Computed values

Crystal; Symmetry; Method; Volume [Å3/atom]
Re2NbZr; P4/mmm; HSE06; 16.8